HSE06 hybrid DFT run on MgYAg₆ [C2/m], point defect Lu_{Y}, 1 in 4 finished: density of states within about 0.4 eV of the Fermi energy = 0.322 states/eV per atom
DFT (PBEsol) run on Ta₂Mo₄C₃ [C2/m] finished: density of states within about 0.4 eV of the Fermi energy = 0.439 states/eV per atom
vdW-DF3-opt1 run on IrPt₃ [Pm3̄m] finished: density of states within about 0.4 eV of the Fermi energy = 1.424 states/eV per atom
r2SCAN meta-GGA run on Pd [Fm3̄m], point defect Si_{Pd}, 1 in 27 finished: density of states within about 0.4 eV of the Fermi energy = 1.437 states/eV per atom
DFT (PBEsol) run on MgPdNiO₄ [Imma], point defect Ir_{Pd}, 1 in 4 finished: density of states within about 0.4 eV of the Fermi energy = 0.354 states/eV per atom, spin polarisation in the vicinity of the Fermi level = 38.29 %, total spin magnetic moment of the cell = 6.473 μ_B, largest local magnetic moment (spin contribution) = 1.335 μ_B
MS-PBEl run on La3RuTe2 [I4/mmm] finished: density of states within about 0.4 eV of the Fermi energy = 0.445 states/eV per atom
r²SCAN+rVV10 run on RuI3 [P63/mcm], Mn substituting for Ru, 1 in 6 (remark: doubtful: the cells may be in different spin or electronic states, so their differences needn't come from the stated change) finished: density of states within about 0.4 eV of the Fermi energy = 0.632 states/eV per atom
SOGGA run on Cr [Im3̄m], point defect Pt_{Cr}, 1 in 32 (remark: doubtful: the run may have ended in a false, metastable or unconverged electronic or spin state) finished: density of states within about 0.4 eV of the Fermi energy = 0.867 states/eV per atom, total spin magnetic moment of the cell = 0.000 μ_B, largest local magnetic moment (spin contribution) = 0.000 μ_B
r2SCAN meta-GGA run on SnSi₅CGe₅ [Pmm2], neutral point defect V_{Si} (site 1 of 5), 48-atom cell finished: density of states within about 0.4 eV of the Fermi energy = 0.192 states/eV per atom
DFT (PBEsol) run on In₁₀N₂As₃PSb₄ [Pm] finished: density of states within about 0.4 eV of the Fermi energy = 0.129 states/eV per atom, energy of mixing ΔE_mix (reference states: In₅NP₂Sb₂ and In₅NAs₂Sb₂, both in space group R3m) = 0.151 meV per atom
r2SCAN meta-GGA run on Sc₂HfN₃ [P3̄m1], neutral point defect Cᵢ, 24-atom cell finished: density of states within about 0.4 eV of the Fermi energy = 0.177 states/eV per atom
DFT (PBEsol) run on RhCuAg7 [Imm2] finished: density of states within about 0.4 eV of the Fermi energy = 0.451 states/eV per atom, GH = 38.41 GPa, VRH Young's modulus = 105.3 GPa, Γ-point frequency of the computational cell's topmost phonon branch = 183.5 1/cm, energy of mixing ΔE_mix (reference states: RhCu₈ and RhAg₈, both in space group I4/mmm) = 35.40 meV per atom, Poisson's ratio νH in the Hill approximation = 0.370
r2SCAN meta-GGA run on TaTi₆Nb₅Al₁₂ [I4mm] finished: density of states within about 0.4 eV of the Fermi energy = 0.629 states/eV per atom, energy of mixing ΔE_mix (reference states: TiNbAl₂ and TaTiAl₂, both in space group P4/mmm) = 0.646 meV per atom
HISS run on Y₈Ge₃PS₄ [R3̄m], neutral point defect Yᵢ, 32-atom cell finished: density of states within about 0.4 eV of the Fermi energy = 0.185 states/eV per atom
DFT (PBEsol) run on MgHfPd₂ [Fm3̄m], point defect Zr_{Hf}, 1 in 8 finished: density of states within about 0.4 eV of the Fermi energy = 0.604 states/eV per atom
HSE12 run on Ba₂Zn₄In₃Sn [P4̄m2], point defect Li_{Zn} (site 2 of 3), 1 in 16 finished: density of states within about 0.4 eV of the Fermi energy = 0.342 states/eV per atom
BEEF-vdW run on Ge3Si2C [P3m1], neutral Ge-on-C antisite, 54-atom cell finished: density of states within about 0.4 eV of the Fermi energy = 0.100 states/eV per atom
AM05 run on Ta₂TiSi₃C₆ [P3m1] finished: density of states within about 0.4 eV of the Fermi energy = 0.310 states/eV per atom
r2SCAN meta-GGA run on Ni6BSn2 [Fm-3m], neutral Ni vacancy, 36-atom cell finished: density of states within about 0.4 eV of the Fermi energy = 0.557 states/eV per atom
HSE06 hybrid DFT run on VWCo₂Ge₂ [Pmn2₁] finished: density of states within about 0.4 eV of the Fermi energy = 0.344 states/eV per atom, energy of mixing ΔE_mix (reference states: VCoGe and WCoGe, both in space group Pnma) = -13.31 meV per atom
HSEsol run on NbWMo₂Te₈ [P6̄m2], point defect S_{Te} (site 1 of 4), 1 in 32 (remark: doubtful: the cells may differ in a second way, such as a distortion that only some of them made, so their differences needn't come from the stated change) finished: density of states within about 0.4 eV of the Fermi energy = 0.247 states/eV per atom
DFT (PBEsol) run on LuCu2O4 [I41/a] finished: density of states within about 0.4 eV of the Fermi energy = 0.402 states/eV per atom, spin polarisation in the vicinity of the Fermi level = 27.37 %, largest local magnetic moment (spin contribution) = 0.227 μ_B
DFT (PBEsol) run on Zr₂Si [I4/mcm], point defect Cr_{Zr}, 6.25% Cr finished: density of states within about 0.4 eV of the Fermi energy = 0.597 states/eV per atom, spin polarisation in the vicinity of the Fermi level = 2.60 %, total spin magnetic moment of the cell = 0.403 μ_B, largest local magnetic moment (spin contribution) = 1.037 μ_B
HISS run on Ti3As [I-4] finished: density of states within about 0.4 eV of the Fermi energy = 0.448 states/eV per atom
r²SCAN+SOC run on BaAg₃In₄ [P4/mmm], neutral point defect V_{In}, 32-atom cell finished: density of states within about 0.4 eV of the Fermi energy = 0.431 states/eV per atom
r2SCAN meta-GGA run on RuIr₂Co₉ [P6̄m2], point defect Fe_{Co} (site 5 of 5), 2.78% Fe finished: density of states within about 0.4 eV of the Fermi energy = 0.902 states/eV per atom, spin polarisation in the vicinity of the Fermi level = -40.80 %, total spin magnetic moment of the cell = 67.83 μ_B, largest local magnetic moment (spin contribution) = 2.754 μ_B
DFT (PBEsol) run on Y₃PBi₂ [P3̄m1] finished: density of states within about 0.4 eV of the Fermi energy = 0.245 states/eV per atom
r2SCAN meta-GGA run on Ti₂CrN₃ [C2/m] finished: density of states within about 0.4 eV of the Fermi energy = 0.392 states/eV per atom, spin polarisation in the vicinity of the Fermi level = -17.72 %, largest local magnetic moment (spin contribution) = 2.238 μ_B
DFT (PBEsol) run on Si4GeSn3 [Cmm2], neutral Si vacancy (next to 1 Ge, 2 Si and 1 Sn), 32-atom cell finished: density of states within about 0.4 eV of the Fermi energy = 0.237 states/eV per atom
AM05 run on Hf₂CuAgGe₄ [P4̄m2] finished: density of states within about 0.4 eV of the Fermi energy = 0.367 states/eV per atom
HSE06 hybrid DFT run on CoCuSnBi [P3m1], neutral point defect Biᵢ, 36-atom cell finished: density of states within about 0.4 eV of the Fermi energy = 0.377 states/eV per atom
HISS run on CoAgCu₅ [P1] finished: density of states within about 0.4 eV of the Fermi energy = 0.222 states/eV per atom, largest local magnetic moment (spin contribution) = 1.982 μ_B